When a S_P center in RhP3 [Im-3] (1 in 24) is calculated with rMS-RPBEl, the density of states within about 0.4 eV of the Fermi level is 0.255 states/eV per atom.
When Pt7Pd [Fm-3m] is calculated with r2SCAN+SOC, the density of states within about 0.4 eV of the Fermi level is 1.393 states/eV per atom.